Calculated properties

Task: estimate the r²SCAN result for Li2TiSnS4 (space group Cm).
Answer: net moment 0.00 μB/atom

Task: estimate the r²SCAN result for DyPaN2 (space group R-3m) (remark: 4f moments left out).
Answer: net moment 0.00 μB/atom

Q: What does HSE06+D3 give for AgHgGaTe3 (space group C2221)?
A: The net moment is 0.00 μB/atom.

Task: estimate the r²SCAN+rVV10 result for Ag3TeI (space group Pmmn).
Answer: net moment 0.00 μB/atom

Task: estimate the r²SCAN result for ScAgAu3 (space group Cm).
Answer: net moment 0.00 μB/atom

Q: What does r²SCAN+rVV10 give for β-Cu2HgI4 (space group I-42m)?
A: The net moment is 0.00 μB/atom.

Q: What does r²SCAN+rVV10 give for Zr7P6Te2 (space group P-3m1)?
A: The net moment is 0.00 μB/atom.

Task: estimate the r²SCAN+rVV10 result for CaTeI (space group P4/nmm).
Answer: net moment 0.00 μB/atom

Q: What does PBEsol give for Tm4RuHg2Tl (space group P4/mmm) (remark: 4f moments left out)?
A: The net moment is 0.00 μB/atom.

Q: What does r²SCAN give for CuScS2 (space group P3m1)?
A: The net moment is 0.00 μB/atom.

Q: What does r²SCAN+rVV10 give for Cd2ZnTeO6 (space group I41/acd)?
A: The net moment is 0.00 μB/atom.

Q: What does vdW-DF-cx give for BiSb (space group P4/mmm)?
A: The net moment is 0.00 μB/atom.